{"formula": "ScZnAl", "sg": "Imma, no. 74", "xc": "r2SCAN", "ρλ along the worst axis [×10⁻¹⁶ Ω m²]": 11.9}
{"formula": "Ti4Nb4Ru", "sg": "Fmmm, no. 69", "xc": "r2SCAN", "ρλ along the worst axis [×10⁻¹⁶ Ω m²]": 12.9}
{"formula": "SrPdAu2", "sg": "R-3m", "xc": "r2SCAN", "ρλ along the worst axis [×10⁻¹⁶ Ω m²]": 21.9}
{"formula": "YRu2Zn2C", "sg": "P4/mmm", "xc": "r2SCAN", "ρλ along the worst axis [×10⁻¹⁶ Ω m²]": 20.0}
{"formula": "Ti4GaSnN2", "sg": "P-6m2, no. 187", "xc": "r2SCAN", "ρλ along the worst axis [×10⁻¹⁶ Ω m²]": 21.4}
{"formula": "Ba5Mg2In", "sg": "Pbam", "xc": "r2SCAN", "ρλ along the worst axis [×10⁻¹⁶ Ω m²]": 112}
{"formula": "SrAuZn2Al", "sg": "I4mm, no. 107", "xc": "r2SCAN", "ρλ along the worst axis [×10⁻¹⁶ Ω m²]": 15.6}
{"formula": "La5Mg4In", "sg": "P4/mmm", "xc": "r2SCAN", "ρλ along the worst axis [×10⁻¹⁶ Ω m²]": 55.2, "degree of transport spin polarisation [%]": 1}
{"formula": "Y2PdSn", "sg": "P21/m, no. 11", "xc": "r2SCAN", "ρλ along the worst axis [×10⁻¹⁶ Ω m²]": 133}
{"formula": "Zr2MnOs3", "sg": "R-3m, no. 166", "xc": "r2SCAN", "ρλ along the worst axis [×10⁻¹⁶ Ω m²]": 15.2, "degree of transport spin polarisation [%]": -5}
{"formula": "La4SbP3", "sg": "Pmmm", "xc": "r²SCAN+rVV10", "ρλ along the worst axis [×10⁻¹⁶ Ω m²]": 556}
{"formula": "CaSc2MgZn4", "sg": "R-3m, no. 166", "xc": "r2SCAN", "ρλ along the worst axis [×10⁻¹⁶ Ω m²]": 14.1}